Computed values

We ran DFT-r2SCAN on the (101) surface of Cd (I4/mmm) (13.9 Å film) and found that its DOS within ~0.2 eV of E_F is 0.388 states/eV per atom.

We ran DFT (LDA) on the MoPt2-type VPt₂ (001) surface (16.9 Å slab) and found that its DOS within ~0.2 eV of E_F is 1.059 states/eV per atom.

We ran DFT-PBEsol on a (111) film of Au (about 12 Å thick) and found that its DOS within ~0.2 eV of E_F is 0.307 states/eV per atom.

When the Ni₃Al₄ (001) surface (No. 12) (12.4 Å slab) is calculated with RPBE, the DOS within ~0.2 eV of E_F is 0.534 states/eV per atom.

When the body-centered cubic tantalum metal (001) surface (13.1 Å slab) is calculated with DFT-PBEsol, the DOS within ~0.2 eV of E_F is 0.963 states/eV per atom.

When PtNiAl₂ (No. 31) is calculated with DFT-PBE, the DOS within ~0.2 eV of E_F is 0.355 states/eV per atom.

We ran WC on the B2 PdCu (110) surface (12.8 Å slab) (remark: doubtful) and found that its DOS within ~0.2 eV of E_F is 0.752 states/eV per atom.

We ran DFT-PBEsol on the PtPb₄ (001) surface (No. 68) (6.7 Å slab) (remark: doubtful) and found that its DOS within ~0.2 eV of E_F is 0.643 states/eV per atom.

We ran DFT-PBEsol on a (0001)-oriented slab of vanadium disilicide (t ≈ 8 Å, outermost V atoms replaced with Nb) and found that its DOS within ~0.2 eV of E_F is 0.756 states/eV per atom.

When the Ag₃Zn (111) surface (No. 221) (4.6 Å slab) is calculated with PBE+SOC, the DOS within ~0.2 eV of E_F is 0.342 states/eV per atom.

We ran rSCAN on a (100)-oriented slab of TiGeSb (≈7-Å-thick layer) and found that its DOS within ~0.2 eV of E_F is 0.676 states/eV per atom.

When the fcc iron (001) surface (5.2 Å slab) is calculated with DFT-PBEsol (remark: not the ground state), the DOS within ~0.2 eV of E_F is 0.968 states/eV per atom, the spin polarization near the Fermi level is -42.15 % and the largest local spin magnetic moment μ_spin is 2.729 μB.

When a (110)-oriented slab of aluminum antimonide (t ≈ 8 Å, outermost Sb atoms replaced with As) is calculated with DFT-PBEsol, the DOS within ~0.2 eV of E_F is 0.257 states/eV per atom.

We ran PBE+D3 on In3PSb2 (P3m1) and found that its DOS within ~0.2 eV of E_F is 0.063 states/eV per atom.

When the C40 tantalum digermanide (0001) surface (11.2 Å slab) is calculated with DFT-PBEsol, the DOS within ~0.2 eV of E_F is 0.718 states/eV per atom.

We ran DFT-r2SCAN on a (112̄0)-oriented slab of lutetium diboride (≈10-Å-thick layer) and found that its DOS within ~0.2 eV of E_F is 0.382 states/eV per atom.